DFT results

Q: What does GAM give for a neutral Nb vacancy defect in monoclinic Br1 Cl2 Nb1 O1 (C2) (30-atom supercell, referenced to the pure elements) (remark: doubtful: it includes the strain energy of another functional's geometry)?
A: The defect formation enthalpy ΔHf is 8.72 eV.

Task: estimate the PET-MAD-S 1.6 (machine-learned potential) result for a neutral La vacancy defect in tetragonal Ge1 La1 Zr1 (P4/nmm) (24-atom supercell, referenced to the pure elements).
Answer: defect formation enthalpy ΔHf 2.81 eV

Q: What does PET-MAD-S 1.6 (machine-learned potential) give for a neutral Ca vacancy in CaLaCuSe2Te (Cmcm) (36-atom cell, from the pure elements)?
A: The defect formation enthalpy ΔHf is 4.64 eV.

Task: estimate the PET-OMat-S (machine-learned potential) result for neutral antisite Al on the As sublattice in tetragonal Al3 As1 P2 (P-4m2) (48-atom supercell, referenced to the pure elements).
Answer: defect formation enthalpy ΔHf 3.38 eV

Task: estimate the r²SCAN result for the neutral Si self-interstitial in AlB2-type ThSi2 (24-atom supercell, Si-rich conditions).
Answer: defect formation enthalpy ΔHf 3.85 eV

Task: estimate the HSE result for a neutral Ba vacancy (next to 2 Al and 10 Ga) in Ba2Ga3Al (Fmmm) (24-atom cell, from the pure elements) (remark: doubtful: it includes the strain energy of another functional's geometry).
Answer: defect formation enthalpy ΔHf 3.26 eV

Task: estimate the HSE result for a neutral Y vacancy in YRh2Zn3 (P6/mmm) (36-atom cell, from the pure elements) (remark: doubtful: it includes the strain energy of another functional's geometry).
Answer: defect formation enthalpy ΔHf 4.18 eV

Q: What does HSE06+D3(BJ) give for the neutral N interstitial in hexagonal Nb2 S1 Se3 (P-6m2) (36-atom supercell, referenced to the pure elements) (remark: doubtful: it includes the strain energy of another functional's geometry)?
A: The defect formation enthalpy ΔHf is 0.84 eV.

Task: estimate the optB86b-vdW result for the neutral Mg self-interstitial in triclinic Au1 F5 Mg1 (P-1) (28-atom supercell, referenced to the pure elements) (remark: doubtful: it includes the strain energy of another functional's geometry).
Answer: defect formation enthalpy ΔHf -5.34 eV

Task: estimate the HSE result for a neutral Pt vacancy defect in B33 HfPt (Cmcm) (24-atom supercell, Hf-rich conditions) (remark: doubtful: it includes the strain energy of another functional's geometry).
Answer: defect formation enthalpy ΔHf 1.23 eV

Q: What does r²SCAN give for the neutral H interstitial in tetragonal Ir1 Si3 Th1 (I4mm) (25-atom supercell, referenced to the pure elements)?
A: The defect formation enthalpy ΔHf is 0.96 eV.

Q: What does WC give for a neutral Te vacancy defect (next to 1 Cd and 5 Sn) in tetragonal Cd1 Sn4 Te5 (I4/mmm) (50-atom supercell, referenced to the pure elements) (remark: doubtful: it includes the strain energy of another functional's geometry)?
A: The defect formation enthalpy ΔHf is 2.25 eV.

Task: estimate the r²SCAN+SOC result for neutral antisite Bi on the Pd sublattice in tetragonal Bi1 Pd4 Pt4 (I4/mmm) (27-atom supercell, referenced to the pure elements) (remark: doubtful: it includes the strain energy of another functional's geometry).
Answer: defect formation enthalpy ΔHf 1.00 eV

Q: What does MACE-MPA-0 (machine-learned potential) give for the neutral O self-interstitial in rhombohedral Cd1 K1 N3 O6 (R3) (33-atom supercell, referenced to the pure elements)?
A: The defect formation enthalpy ΔHf is -0.60 eV.

Task: estimate the r²SCAN result for a neutral Sc vacancy defect (site 4 of 4) in orthorhombic Al1 In2 N8 Sc5 (C222) (48-atom supercell, referenced to the pure elements).
Answer: defect formation enthalpy ΔHf 9.66 eV

Q: What does PET-OMAD-S (machine-learned potential) give for neutral antisite Ge on the Ga sublattice in rhombohedral Ga6 Ge5 (R-3c) (44-atom supercell, Ga-rich conditions)?
A: The defect formation enthalpy ΔHf is 0.15 eV.

Task: estimate the DFT-LDA result for a neutral In vacancy defect (site 5 of 8) in monoclinic As3 In8 P1 Sb4 (Pm) (32-atom supercell, referenced to the pure elements) (remark: doubtful: it includes the strain energy of another functional's geometry).
Answer: defect formation enthalpy ΔHf 2.80 eV

Task: estimate the r²SCAN result for the neutral O interstitial in tetragonal Mn1 Ni2 Pt1 (P4/mmm) (32-atom supercell, referenced to the pure elements).
Answer: defect formation enthalpy ΔHf -1.06 eV

Task: estimate the GGA-PBEsol result for a neutral Ga vacancy (site 3 of 4) in InGa4NAs4 (Cm) (30-atom cell, from the pure elements).
Answer: defect formation enthalpy ΔHf 2.95 eV

Task: estimate the GGA-PBEsol result for a neutral Cu interstitial in In3Al5P6Sb2 (Cm) (48-atom cell, from the pure elements) (remark: doubtful: a label or description may not fit the structure that was computed).
Answer: defect formation enthalpy ΔHf 0.66 eV

Task: estimate the HSE result for neutral antisite W on the Si sublattice (site 4 of 5) in monoclinic Ge5 Mo1 Si5 W4 (Cm) (30-atom supercell, referenced to the pure elements) (remark: doubtful: it includes the strain energy of another functional's geometry).
Answer: defect formation enthalpy ΔHf 3.66 eV

Q: What does DFT-LDA give for a neutral In vacancy defect (site 2 of 2) in orthorhombic Al1 As4 In3 (Amm2) (32-atom supercell, referenced to the pure elements) (remark: doubtful: it includes the strain energy of another functional's geometry)?
A: The defect formation enthalpy ΔHf is 3.44 eV.

Q: What does r²SCAN give for a neutral Ti vacancy defect (site 2 of 3) in tetragonal Al9 Mo3 Ti4 (P4/mmm) (32-atom supercell, referenced to the pure elements)?
A: The defect formation enthalpy ΔHf is 1.83 eV.

Task: estimate the GGA-PBEsol result for the neutral Te self-interstitial in triclinic Pb7 S3 Se3 Te1 (P1) (28-atom supercell, referenced to the pure elements).
Answer: defect formation enthalpy ΔHf 2.25 eV

Task: estimate the HSE result for the neutral Ti self-interstitial in orthorhombic C3 Ti3 V1 (Cmcm) (28-atom supercell, referenced to the pure elements) (remark: doubtful: it includes the strain energy of another functional's geometry).
Answer: defect formation enthalpy ΔHf 2.62 eV

Task: estimate the HSE result for a neutral Ca vacancy defect in tetragonal Au2 Ba1 Ca1 Mg1 (I-4m2) (25-atom supercell, referenced to the pure elements) (remark: doubtful: it includes the strain energy of another functional's geometry).
Answer: defect formation enthalpy ΔHf 0.95 eV

Task: estimate the MACE-MPA-0 (machine-learned potential) result for a neutral N vacancy (next to 2 Ge and 2 Sn) in Sn2Ge3SiN8 (Imm2) (28-atom cell, from the pure elements).
Answer: defect formation enthalpy ΔHf 1.50 eV

Q: What does r²SCAN give for neutral antisite Mo on the Ta sublattice in cubic Mo1 Nb1 Rh1 Ta1 (F-43m) (32-atom supercell, referenced to the pure elements)?
A: The defect formation enthalpy ΔHf is 0.98 eV.

Q: What does PBEsol+D3(BJ) give for a neutral Al vacancy (site 2 of 2) in In2GaAlP4 (Pm) (32-atom cell, from the pure elements) (remark: doubtful: it includes the strain energy of another functional's geometry)?
A: The defect formation enthalpy ΔHf is 3.86 eV.

Q: What does HSE give for a neutral Se vacancy defect in a sheet of Br2 Pt1 Se2 (20-atom supercell, referenced to the pure elements)?
A: The defect formation enthalpy ΔHf is 2.29 eV.

Task: estimate the r²SCAN result for the neutral Y self-interstitial in tetragonal Ag1 Y4 (I4/m) (25-atom supercell, Ag-rich conditions).
Answer: defect formation enthalpy ΔHf 2.38 eV

Q: What does r²SCAN give for a neutral Sr-on-Na antisite in NaSr2RuO6 (P21/c) (40-atom cell, from the pure elements)?
A: The defect formation enthalpy ΔHf is -2.99 eV.